Simulation summary

Crystal & Symmetry & Theory & Width of hyperbolic range [eV] & Mean interband ε2 from 800 to 2500 nm \\
\hline
La4Rh2Zn5 & P2/m & r2SCAN & 0.00 & 45 \\
LaCuGa$_2$ & No. 65 & r2SCAN & 0.00 & 24 \\
Sc$_2$MgZr & No. 160 & r2SCAN & 0.00 & 50 \\
Sr3Ag2Ga4 & C2/m & r2SCAN & 0.00 & 34 \\